interstitial O near the interface of amorphous Al2O3 on amorphous SiO2 (5.5 Å into the amorphous Al2O3 from interface 2, bonded to 1 O at charge +2, bonded to 2 Al at charge -2) was studied in HISS (remark: one site in one model; shallow levels aren't counted; includes a wider rearrangement of the stack; the defect moves or rebonds away from this site; its depth differs with its charge), where its energetically favored charge state with the Fermi level at the top of the valence band of amorphous Al₂O₃ equals 2 e and its stable charge state with the Fermi level at the conduction band minimum of a-Al₂O₃ equals -2 e.